Simulation summary

HfZr$_2$Au (P4mm, #99) by r2SCAN -> enthalpy of formation -0.31 eV/atom
Li$_3$LaCe$_2$S$_6$ (C2/m, #12) by r2SCAN -> electron effective mass 0.84 m₀